Computed values

[r2SCAN+rVV10 with HSE06 band edges] Cmcm FeAl6(001) on Pm-3m BaSnO3(110) (remark: this method failed a lab check: a barrier's change between two metals on one substrate): n-type Schottky barrier height = -0.79 eV, p-type Schottky barrier height = 3.37 eV
[HSE06] TiN(001) contact to Si(001) with tin substituted for silicon at the interface, 1.35×10¹⁴ per cm² (remark: an idealized interface; the same calculation in r2SCAN failed its lab check): impurity energy at the interface relative to the Si interior = -0.45 eV
[r2SCAN+rVV10 with HSE06 band edges] cubic Th (100) on top of cubic ScN (100) (remark: this method failed a lab check: a barrier's change between two metals on one substrate): n-type Schottky barrier height = -0.15 eV, p-type Schottky barrier height = 1.08 eV
[r2SCAN+rVV10] I-42d AgGaSe2(110) on I-42d CdGeAs2(110): work of separation = 1.14 J m-2, d_min across the interface = 2.41 Å, interface dipole = 0.25 eV
[r2SCAN+rVV10] hexagonal Ti2AlC (0001)/hexagonal WSe2 (0001) junction (remark: this method failed a lab check: work of separation): work of separation = 1.59 J m-2
[r2SCAN] crystalline HfTi/Al2O3 interface, interfacial oxygen 7 nm⁻² (remark: a learned potential made the glass; this method failed its lab check): EWF = 3.214 eV
[r2SCAN+rVV10] monoclinic TaAs2 (10-1)/tetragonal CoPt (101) junction: work of separation = 2.34 J m-2, minimum atom–atom distance between film and substrate = 2.36 Å, contact potential = 0.22 eV
[HSE06+SOC] GaN/Al0.3125Ga0.6875N on Al0.3125Ga0.6875N(0001) (remark: this method failed a lab check: barrier for holes): valence band offset E_v(GaN) − E_v(Al0.3125Ga0.6875N) = 0.266 eV
[r2SCAN with hybrid band edges, after melting in r2SCAN] HfxZr1−xO2 (x = 0.8) on Si (remark: this method failed its lab check): electron barrier height = 1.393 eV, hole barrier height = 3.556 eV
[dielectric-dependent PBE0] amorphous Y0.8Mg0.2O1.4 on 4H-SiC (remark: a learned potential made the glass): calculated E_g of the dielectric = 5.812 eV
[r2SCAN+rVV10 with HSE06 band edges] cubic Cu3Au (100) on top of cubic Si (100) (remark: this method failed a lab check: a barrier's change between two metals on one substrate): n-type Schottky barrier height = 0.49 eV, p-type Schottky barrier height = 0.62 eV
[r2SCAN] film of Pb on GaN (0001): interfacial energy γ = 1.37 J m-2